First-principles data

## tantalum niobium boride (TaNb<sub>3</sub>B<sub>4</sub>) [Pm-3m, #221], +1.6% strain along [110], no Poisson relaxation
DFT-r2SCAN results
density of states within about 0.2 eV of the Fermi level: 0.214 states/eV per atom
energy relative to the unstrained cell: 4.242 meV/atom
uniaxial stress, positive in tension: 6.831 GPa

## intermetallic Co<sub>3</sub>Ga<sub>2</sub>Zn<sub>2</sub> [R-3m, #166], at the lattice parameters of Co<sub>3</sub>Ga<sub>2</sub>Al<sub>2</sub>
SOGGA results
remark: doubtful: the average over energy may be far from the value at the Fermi level itself, and can even change the other way
density of states within about 0.2 eV of the Fermi level: 0.823 states/eV per atom